{"compound": "gaseous MnH(CO)2", "system": "name: dicarbonylhydridomanganese", "method": "ωB97M-V//ωB97X-D3(BJ)", "remark": "a ground state's spin is unsure; spin-contaminated", "ΔE for anion relaxation from the neutral equilibrium structure [eV]": -0.37}
{"compound": "gaseous MoBr5", "system": "name: molybdenum pentabromide", "method": "ωB97M-V//ωB97X-D3(BJ)", "ΔE for anion relaxation from the neutral equilibrium structure [eV]": -0.73}
{"compound": "gaseous IrOI2", "system": "name: diiodooxoiridium", "method": "ωB97M-V//ωB97X-D3(BJ)", "ΔE for anion relaxation from the neutral equilibrium structure [eV]": -0.51}
{"compound": "gaseous Fe(C6H6)", "system": "name: (benzene)iron", "method": "ωB97M-V//ωB97X-D3(BJ)", "remark": "spin-contaminated; a ground state's spin is unsure", "ΔE for anion relaxation from the neutral equilibrium structure [eV]": -0.03}
{"compound": "gaseous NiCl2(NCMe)", "system": "name: (acetonitrile)dichloronickel", "method": "ωB97M-V//ωB97X-D3(BJ)", "ΔE for relaxation of the anion from the neutral geometry to a weakly bound fragment complex [eV]": -0.65}
{"compound": "gaseous HfH3", "system": "name: hafnium trihydride", "method": "ωB97M-V//ωB97X-D3(BJ)", "remark": "a ground state's spin is unsure; spin-contaminated", "ΔE for anion relaxation from the neutral equilibrium structure [eV]": -0.01}
{"compound": "gaseous MoI5", "system": "name: molybdenum pentaiodide", "method": "ωB97M-V//ωB97X-D3(BJ)", "ΔE for anion relaxation from the neutral equilibrium structure [eV]": -0.79}
{"compound": "gaseous CoBr(CO)", "system": "name: bromo(carbonyl)cobalt", "method": "ωB97M-V//ωB97X-D3(BJ)", "remark": "spin-contaminated", "ΔE for anion relaxation from the neutral equilibrium structure [eV]": -0.27}
{"compound": "gaseous ReS3", "system": "name: rhenium trisulfide", "method": "ωB97M-V//ωB97X-D3(BJ)", "ΔE for anion relaxation from the neutral equilibrium structure [eV]": -0.19}
{"compound": "gaseous SnCl3(OEt)", "system": "name: trichloro(ethoxo)tin", "method": "ωB97M-V//ωB97X-D3(BJ)", "ΔE for anion relaxation from the neutral equilibrium structure [eV]": -1.36}
{"compound": "gaseous RuF(NH2)", "system": "name: amidofluororuthenium", "method": "ωB97M-V//ωB97X-D3(BJ)", "ΔE for anion relaxation from the neutral equilibrium structure [eV]": -0.08}
{"compound": "gaseous MnI(CO)", "system": "name: carbonyliodomanganese", "method": "ωB97M-V//ωB97X-D3(BJ)", "remark": "spin-contaminated; not a one-electron transition, so may not be a spectrum's first strong band", "ΔE for anion relaxation from the neutral equilibrium structure [eV]": 0.01}
{"compound": "gaseous V(O)H3", "system": "name: trihydridooxovanadium", "method": "ωB97M-V//ωB97X-D3(BJ)", "ΔE for anion relaxation from the neutral equilibrium structure [eV]": -0.46}
{"compound": "gaseous HfF4(OH2)", "system": "name: aquatetrafluorohafnium", "method": "ωB97M-V//ωB97X-D3(BJ)", "ΔE for relaxation of the anion from the neutral geometry to a weakly bound fragment complex [eV]": -0.04}
{"compound": "gaseous ZrCl2I", "system": "name: dichloroiodozirconium", "method": "ωB97M-V//ωB97X-D3(BJ)", "remark": "a ground state's spin is unsure; spin-contaminated", "ΔE for anion relaxation from the neutral equilibrium structure [eV]": -0.22}
{"compound": "gaseous ZrBr2", "system": "name: zirconium dibromide", "method": "ωB97M-V//ωB97X-D3(BJ)", "remark": "a ground state's spin is unsure", "ΔE for anion relaxation from the neutral equilibrium structure [eV]": -0.15}